Calculated properties

1. freestanding (-111)-oriented monoclinic Hf0.5Zr0.5O2 (P21/c) thin film with a thickness of 5 cation layers, alternating Hf and Zr planes, 3 H2O adsorbed per 44 Å² cell on each surface: r2SCAN+rVV10 (remark: not checked against measurements) effective coordination number in cation layer 1 (counted from the surface, mean of both faces) 6.7, effective coordination number in cation layer 2 (counted from the surface, mean of both faces) 6.7, effective coordination number in cation layer 3 (counted from the surface, mean of both faces) 6.7
2. a free-standing (111) film of 5 cation layers cut from polar orthorhombic (Pca21) HfO2, polar axis c, with 4 HF taken up on each face per 45 Å² cell: r2SCAN+rVV10 (remark: not checked against measurements) effective coordination number in cation layer 1 (counted from the polarization's positive face) 6.6, effective coordination number in cation layer 2 (counted from the polarization's positive face) 6.7, effective coordination number in cation layer 3 (counted from the polarization's positive face) 6.7, effective coordination number in cation layer 4 (counted from the polarization's positive face) 6.6, effective coordination number in cation layer 5 (counted from the polarization's positive face) 6.6
3. vacuum-separated ZrO2 (011) slab containing 8 cation planes and constructed from the non-centrosymmetric orthorhombic structure (space group Pca2_1), polar axis c, with 1 × (O added as a peroxide) on each face per 38 Å² cell, faces named by its polarization as cut: r2SCAN+rVV10 (remark: not checked against measurements; the film left that phase as it relaxed, and what it became depends on the search) effective coordination number in cation layer 1 (counted from the polarization's positive face) 5.8, effective coordination number in cation layer 2 (counted from the polarization's positive face) 6.9, effective coordination number in cation layer 3 (counted from the polarization's positive face) 6.2, effective coordination number in cation layer 4 (counted from the polarization's positive face) 6.4, effective coordination number in cation layer 5 (counted from the polarization's positive face) 6.4, effective coordination number in cation layer 6 (counted from the polarization's positive face) 6.2